Computed values

According to PBE+U, scheelite-type CaMoO4 has an elastic stiffness c33 of 111 GPa, an elastic stiffness c44 of 30.0 GPa and an elastic stiffness c66 of 37.0 GPa. As measured, it has a C33 of 126.5 GPa (single crystal), a C44 of 36.9 GPa (single crystal, 293 K) and a C66 of 46.1 GPa (single crystal, 293 K).